First-principles data

Crystal  Functional  Remark  Gibbs adsorption energy within the harmonic approximation at 200 °C and 10 Pa [eV]  Gibbs adsorption energy within the harmonic approximation at 300 °C and 10 Pa [eV]  Gibbs adsorption energy within the harmonic approximation at 400 °C and 10 Pa [eV]
SiCl2I2 adsorbed on Si-terminated ZrSi2(021) (axes c < a < b)  rev-vdW-DF2  this method missed its lab check on binding energies  0.48  0.72  0.97